r²SCAN+rVV10 run on C₁₄H₁₂Cl₂F₃NO₅ (space group P1) finished: E_hull = 264 meV/atom, cohesive energy = 4.85 eV per atom, ρ_calc = 1.74 g/cm^3
r²SCAN run on LaNiRhGa2 (space group P4/nmm) finished: interband ε2 at 3 eV = 9.4, interband ε2 at 5 eV = 6.0